PBEsol predicts that Hf$_{2}$CSn MAX phase has a density of states within about 0.4 eV of the Fermi level of 0.338 states/eV per atom.